DFT results

When Ba3OsRu2Rh3P6 (No. 22) is calculated with HSE, the atomic volume is 20 Å3/atom.
When Co_Ge in A15 niobium-germanium (on 1 of 8 sublattice sites) is calculated with r²SCAN, the substitution energy is 1.5 eV.
When Sb substituting for Se in BaSrSe2O6 (R-3) (1 in 8) is calculated with DFT-LDA, the net spin magnetic moment per cell is 1 μB and the highest spin magnetic moment among all atomic sites is 0.195 μB.
We ran GGA-PBEsol on an InAl4P2As3(010) slab (No. 8) (d_slab = 4.0 Å) and found that its surface energy γ is 0.7 J/m².